Within r2SCAN, the (010) surface of Cd4HgS3Te2 [Cm] (8.6 Å film) is found to have a specific surface energy of 0.30 J m-2.